First-principles data

[WC] rocksalt MgS, (001)-plane biaxial strain: -2%: conduction-band effective mass = 0.35 m_0
[PBE+D3(BJ)] Cd3Ga2O8Sn [Cm], (100) plane strained biaxially by +2%, remaining dimensions unchanged (remark: doubtful: the gap is so narrow that the bands may be inverted): conduction-band effective mass = 0.11 m_0